We ran MS-B86bl on a neutral Sc-on-In antisite in Sc3Pt4In in R-3m (32-atom cell, from the pure elements) (remark: doubtful: it includes the strain energy of another functional's geometry) and found that its E<sub>form</sub> is -1.17 eV. When the V<sub>Zn</sub><sup>×</sup> defect in LiRbSe<sub>2</sub>Zn in I-4m2 (pure-element reservoirs, 25-atom supercell) is calculated with PET-OMat-S (machine-learned potential), the E<sub>form</sub> is 2.99 eV. When the Ge<sub>Au</sub><sup>×</sup> defect in AuCaGeZn<sub>2</sub> in I4mm (pure-element reservoirs, 25-atom supercell) is calculated with PBEsol, the E<sub>form</sub> is 0.35 eV. When a neutral Mg-on-Zn antisite (site 1 of 2) in MgZn2Te3 in Cmc21 (24-atom cell, from the pure elements) is calculated with PBEsol, the E<sub>form</sub> is -0.79 eV.